1. TiPdZn6 (C2/m), on the lattice of TiPdAu6: PBEsol density of states within about 0.2 eV of the Fermi energy 0.686 states/eV per atom
2. hexagonal Sc₃PtCu₂Al₃ (#189): vdW-DF density of states within about 0.2 eV of the Fermi energy 0.578 states/eV per atom
3. cubic CoSn (#221): vdW-DF-cx density of states within about 0.2 eV of the Fermi energy 1.019 states/eV per atom, mean Fermi speed 2.385 10⁵ m/s, spin polarisation of the electronic states near the Fermi level -59.56 %, largest single-site spin moment (m_max) 0.588 μ_B
4. CdHgSe2 (P4/mmm): HSE03 density of states within about 0.2 eV of the Fermi energy 0.232 states/eV per atom, mean Fermi speed 6.309 10⁵ m/s
5. tetragonal TaCu₈ (#139): MS-PBEl density of states within about 0.2 eV of the Fermi energy 0.572 states/eV per atom
6. tetragonal BaAuP (#119): AM05+U+SOC density of states within about 0.2 eV of the Fermi energy 0.157 states/eV per atom
7. rhombohedral AgInSeTe (#160), (0001) in-plane biaxial strain of -1.2%: HSE06 density of states within about 0.2 eV of the Fermi energy 0.164 states/eV per atom, mean Fermi speed 4.005 10⁵ m/s
8. BaRu2Ga5 (Immm), -0.5% biaxial strain in the (001) plane: r²SCAN density of states within about 0.2 eV of the Fermi energy 0.518 states/eV per atom
9. monoclinic ZrW₂TaC₄ (#12): SOGGA density of states within about 0.2 eV of the Fermi energy 0.273 states/eV per atom
10. tetragonal Cr₄Al (#87): OFR2 density of states within about 0.2 eV of the Fermi energy 0.629 states/eV per atom
11. trigonal HgMnTe₂ (#156), fixed HgZnTe₂ cell: PBEsol density of states within about 0.2 eV of the Fermi energy 0.246 states/eV per atom, mean Fermi speed 2.583 10⁵ m/s, spin polarisation of the electronic states near the Fermi level -36.24 %, largest single-site spin moment (m_max) 4.165 μ_B
12. orthorhombic BaCa₂Sn (#63): PBEsol density of states within about 0.2 eV of the Fermi energy 0.597 states/eV per atom, Voigt–Reuss–Hill shear modulus 12.68 GPa, VRH Young's modulus 32.19 GPa, Poisson's ratio (Hill) 0.269, longitudinal wave velocity of the polycrystalline aggregate 3.315 km s⁻¹, isotropic aggregate VS 1.862 km s⁻¹
13. MoSi2-type Ti₂Pd (#139), uniaxial strain ∥ [001]: +1%: LAK density of states within about 0.2 eV of the Fermi energy 0.599 states/eV per atom, mean Fermi speed 4.473 10⁵ m/s
14. orthorhombic OsRhPtNi (#47), (010) in-plane biaxial strain of +2.4%: MVS density of states within about 0.2 eV of the Fermi energy 1.501 states/eV per atom, mean Fermi speed 2.955 10⁵ m/s
15. tetragonal Sr₂Mg₃GaSn₄ (#115): r²SCAN (remark: doubtful) density of states within about 0.2 eV of the Fermi energy 0.204 states/eV per atom
16. Pt (R-3m), +1% biaxial strain in the (0001) plane: optB88-vdW density of states within about 0.2 eV of the Fermi energy 1.913 states/eV per atom, mean Fermi speed 3.328 10⁵ m/s
17. tetragonal Sr₃Zn (#123): r²SCAN density of states within about 0.2 eV of the Fermi energy 0.937 states/eV per atom, mean Fermi speed 3.548 10⁵ m/s
18. tetragonal K₂Sc₂As₂O (#139): LDA density of states within about 0.2 eV of the Fermi energy 0.169 states/eV per atom
19. tetragonal Hg₂SnS₂Te (#139), under 4.5 GPa: r²SCAN density of states within about 0.2 eV of the Fermi energy 0.270 states/eV per atom
20. monoclinic Cu₂V₂Se₃S₃ (#6), uniaxial strain ∥ [001]: -0.75%: optB88-vdW density of states within about 0.2 eV of the Fermi energy 0.583 states/eV per atom
21. trigonal SnGeSe₃ (#162): LDA density of states within about 0.2 eV of the Fermi energy 0.372 states/eV per atom
22. orthorhombic MnCoNi₆ (#25): PBEsol density of states within about 0.2 eV of the Fermi energy 1.203 states/eV per atom, spin polarisation of the electronic states near the Fermi level -54.31 %, largest single-site spin moment (m_max) 3.018 μ_B
23. tetragonal RuNi₄Al₅ (#123), uniaxial strain ∥ [001]: -0.75%: OFR2 density of states within about 0.2 eV of the Fermi energy 0.483 states/eV per atom
24. rhombohedral In₄Cd₃ (#166), under 1.5 GPa: LDA density of states within about 0.2 eV of the Fermi energy 0.389 states/eV per atom
25. monoclinic TiRh₂Al₅ (#8): r2SCAN+SOC density of states within about 0.2 eV of the Fermi energy 0.477 states/eV per atom
26. orthorhombic TiNb₂Mo₃ (#65), (010) in-plane biaxial strain of -0.75%: BEEF-vdW density of states within about 0.2 eV of the Fermi energy 1.069 states/eV per atom, strain energy per atom 1.230 meV/atom, half-trace of the in-plane stress tensor (compression negative) -1.578 GPa
27. rhombohedral Hf₄NbCN₄ (#160): r²SCAN density of states within about 0.2 eV of the Fermi energy 0.299 states/eV per atom
28. Au4Cu3In (I4/mmm), +2.4% uniaxial strain along [100], other dimensions held: r²SCAN density of states within about 0.2 eV of the Fermi energy 0.325 states/eV per atom, σ (uniaxial, tension positive) 3.621 GPa
29. tetragonal Sc₅PSe₄ (#87), uniaxial strain ∥ [100]: -0.8%: PBEsol density of states within about 0.2 eV of the Fermi energy 0.504 states/eV per atom, strain energy per atom 0.588 meV/atom, σ (uniaxial, tension positive) -1.173 GPa
30. quaternary Heusler CrFeCoGe (#216), (001) in-plane biaxial strain of -1.6%: HSE12s density of states within about 0.2 eV of the Fermi energy 0.435 states/eV per atom, spin polarisation of the electronic states near the Fermi level -33.53 %, largest single-site spin moment (m_max) 2.824 μ_B
31. tetragonal Ni₆IrPt (#123), fixed Rh₆IrPt cell: r²SCAN density of states within about 0.2 eV of the Fermi energy 1.225 states/eV per atom, spin polarisation of the electronic states near the Fermi level -72.53 %, largest single-site spin moment (m_max) 1.050 μ_B
32. rhombohedral EuCu₂Al (#166): r²SCAN density of states within about 0.2 eV of the Fermi energy 0.851 states/eV per atom, mean Fermi speed 3.497 10⁵ m/s, spin polarisation of the electronic states near the Fermi level 52.52 %, Voigt–Reuss–Hill shear modulus 31.13 GPa, VRH Young's modulus 79.61 GPa, elastic stiffness c11 148.5 GPa